InGaZnO4 (amorphous, quench rate = 3 K/ps), O atom (bonded to 2 In and 1 Ga; 3.13 Å from the defect) at an O vacancy (charge 0; the missing O was bonded to 1 Ga and 3 Zn; nearest metals Ga at 1.6 Å, Zn at 1.8 Å, Zn at 1.8 Å, Zn at 3.1 Å and Ga at 3.4 Å); LAK on r2SCAN geometries (remark: such values missed their lab check; a learned potential made the glass); ¹⁷O quadrupole coupling C_Q (eQV_zz/h): 3.71 MHz